Simulation summary

PdNb2Te6 (No. 12), 2D sheet, 2 ML by rVV10 => density of states within about 0.2 eV of the Fermi level 0.314 states/eV per atom
FeCr2Se4 (No. 12) by DFT-LDA => density of states within about 0.2 eV of the Fermi level 0.717 states/eV per atom, spin polarisation near the Fermi level 33.98 %, largest spin moment on one atom 2.908 μB; vs experiment: ordered moment 3.4 μB (monoclinic, for Fe, neutron diffraction)
ScTi2Ga4 (I4/mmm), (101) surface, 4.2 Å film by r²SCAN+SOC => density of states within about 0.2 eV of the Fermi level 1.493 states/eV per atom
CoNi2Zn (No. 123) by N12 => density of states within about 0.2 eV of the Fermi level 0.934 states/eV per atom, mean Fermi velocity 2.836 10⁵ m/s, spin polarisation near the Fermi level -59.75 %, largest spin moment on one atom 1.613 μB
Nb2Co3Sn, (10-10)-oriented slab, ca. 9 Å thick, in the ordered crystal's own setting, outermost Co sites occupied by Pt by HSE06 hybrid DFT => density of states within about 0.2 eV of the Fermi level 0.616 states/eV per atom
Hf3RhCo2 (No. 65), (010) face, t_film = 13.4 Å by SG4 => density of states within about 0.2 eV of the Fermi level 0.877 states/eV per atom
CaHf4Zn5 (P4/mmm) by HSE06 hybrid DFT => density of states within about 0.2 eV of the Fermi level 0.248 states/eV per atom
CaNi2P4 (Fddd), (100) surface, 3.8 Å film by DFT-LDA => density of states within about 0.2 eV of the Fermi level 0.413 states/eV per atom
EuIr2Si2 (No. 139) by r2SCAN meta-GGA => density of states within about 0.2 eV of the Fermi level 0.590 states/eV per atom, spin polarisation near the Fermi level 51.34 %, largest spin moment on one atom 6.371 μB
TiFeCuAl (F-43m), (110) surface, 12.4 Å film by DFT-LDA => density of states within about 0.2 eV of the Fermi level 0.856 states/eV per atom
BaSrPdAl (R3m) by v2-sregTM => density of states within about 0.2 eV of the Fermi level 0.992 states/eV per atom, mean Fermi velocity 3.027 10⁵ m/s
ZrPt2Se4Te2 (No. 8) by rVV10 => density of states within about 0.2 eV of the Fermi level 0.250 states/eV per atom